DFT results

Q: What does DFT (r2SCAN) give for monoclinic AuSbO$_{4}$ [No. 15]?
A: The mean Bader charge on gold atoms is 1.27 e, the mean Bader charge on antimony atoms is 2.91 e and the mean Bader charge on oxygen atoms is -1.04 e.

Task: estimate the r2SCAN+rVV10 result for monoclinic PtAu$_{2}$F$_{6}$ [No. 14].
Answer: mean Bader charge on platinum atoms 1.99 e, mean Bader charge on gold atoms 0.69 e and mean Bader charge on fluorine atoms -0.56 e